Calculated properties

MoSiGe (space group P3_212)
functional: optB86b-vdW
longitudinal sound speed in the polycrystalline material: 6.851 km/s
transverse acoustic velocity v_T in polycrystalline form: 4.084 km/s
Debye temperature Θ_D from the average sound velocity: 553.0 K

Ni5Fe4 (space group I4/mmm), (100) surface plane, 11.3 Å film
functional: r2SCAN
WF: 4.21 eV

Pb4S3Te (space group Pm)
functional: rVV10
theoretical widest band gap in the vicinity of the Fermi level: 0.542 eV
theoretical ε(lowest unoccupied) − ε(highest occupied): 0.542 eV

hexagonal antiperovskite Ba3NaN
functional: rev-vdW-DF2
electronic density of states near the Fermi level (within about 0.4 eV): 0.813 states/eV per atom

Ir3Mn (space group P6_3/mmc)
functional: PBEsol
remark: not the ground state
mean atomic volume: 13.3 Å³/atom

Zr4N4BrClI2 (space group Fmm2)
functional: DD-RSH-CAM
theoretical bandgap energy: 2.78 eV

ZrTiSi (space group I4/mmm)
functional: HSE06
electronic density of states near the Fermi level (within about 0.2 eV): 0.735 states/eV per atom

FeZr3Si3 (space group C2/m)
functional: r2SCAN
lattice parameter a: 9.912 Å
lattice parameter b: 3.862 Å
unit-cell edge length c: 12.88 Å

Sn2ZnPt9 (space group P4/mmm), Bi_Sn, 1 in 8
functional: r²SCAN+SOC
remark: doubtful: it includes the strain energy of another functional's geometry
ΔE_sub: 1.66 eV

Bi2Cu2LaS2O4 (space group C2/m), Cl_S, 1 in 8
functional: LDA
electronic density of states near the Fermi level (within about 0.4 eV): 0.283 states/eV per atom

MgHf2C (space group R3m), (11-20) surface, 9.8 Å film
functional: r²SCAN+SOC
WF: 3.34 eV

Ru5Pt2 (space group Immm), (010) surface, 5.7 Å film
functional: HSE06
theoretical bandgap energy: 0.00 eV

Al2Si2P3Br3 (space group P31m), atomically thin sheet, 2 layers
functional: HSE06+D3
remark: doubtful
CBM depth below vacuum: 3.62 eV

LaTiO3 (space group P-1)
functional: rev-vdW-DF2
remark: doubtful: the average over energy may be far from the value at the Fermi level itself, and can even change the other way
electronic density of states near the Fermi level (within about 0.4 eV): 0.298 states/eV per atom

Cu2AgCo (space group R3m)
functional: PET-OMat-S (machine-learned potential)
arithmetic mean of the Voigt and Reuss shear moduli: 44.72 GPa
aggregate Young's modulus Y (VRH): 120.5 GPa
elastic stiffness constant C11: 216.2 GPa
elastic stiffness constant C12: 109.0 GPa
elastic stiffness constant C13: 81.34 GPa
elastic stiffness constant C33: 213.2 GPa

ZrTe (space group P-6m2), Se substituting for Te, 1 in 18
functional: r2SCAN
electronic density of states near the Fermi level (within about 0.4 eV): 0.223 states/eV per atom